An O atom (bonded to 2 Si at 1.62 to 1.63 Å with an angle of 139°; 3.2 Å from the defect's centre; 3.5 Å into the amorphous SiO2 from the other interface) at interstitial C (charge -1; spin moment 1 μB; 4.5 Å into the amorphous SiO2 from the interface) in a stack of SiO<sub>2</sub> layer on the 4H-SiC(11-20) surface was studied in PBEsol ΔSCF on HSE06 geometries (remark: atoms' shifts narrowly missed their lab check; one small model of the interface), where its ΔE<sub>B</sub>^initial(O 1s) vs. the same atom without the defect equals -0.28 eV and its final-state contribution to the O 1s core-level shift relative to the same atom without the defect equals -0.03 eV.
Within r2SCAN ΔSCF on r2SCAN+rVV10 geometries, an O atom (bonded to H and C) of intact adsorbed HCOOH on bare GaAs(110) (coverage 0.74 per nm²) (remark: not checked against measurements) is found to have an initial-state term of the O 1s core-level binding-energy shift relative to O with H and C neighbours in gaseous HCOOH of 1.06 eV.
Within r2SCAN ΔSCF on r2SCAN+rVV10 geometries, an O atom (in HO2; bonded to O, and to Hf of the surface) of reacted H2O2 (split into HO2 (on Hf) and H (on O)) on bare (001) surface of monoclinic HfO<sub>2</sub> (coverage 0.95 per nm²) (remark: its lab check passed, but had no case like this; the surface is metastable, as it has a lower form; other products may be lower) is found to have an O 1s BE shift from the substrate line (initial-state part only) of 1.34 eV.
Within r2SCAN ΔSCF on r2SCAN+rVV10 geometries, an O atom (in Cl2HO3Si; bonded to 2 O) of the adsorbed product of the step O-SiHCl2* + O3 → O-SiCl2(OOOH)* (earlier: SiHCl3 binds at O-H and loses Cl as HCl) on α-cristobalite SiO<sub>2</sub>(101) with 4.9 Q³ silanols/nm² (coverage 0.61 per nm²) (remark: not checked against measurements; the product may have lower forms) is found to have an initial-state part of the O 1s shift (relative to O bonded to 2 O in gaseous O3) of -4.20 eV.
An O atom (in CH3AlClO3; bonded to C and O; accepting an H bond from O) of the adsorbed product of the step O-AlMeCl* + O3 → O-AlCl(OOOMe)* (earlier: AlMe2Cl monomer binds at O-H and loses Me as CH4) on hydroxylated α-Al<sub>2</sub>O<sub>3</sub> (0001) facet with bridge-bonded OH at a surface concentration of 15.3/nm² (coverage 0.73 per nm²) was studied in r2SCAN ΔSCF on r2SCAN+rVV10 geometries (remark: not checked against measurements; the product may have lower forms), where its ΔBE_initial(O 1s) vs O bonded to O in gas-phase O<sub>3</sub> equals -2.31 eV.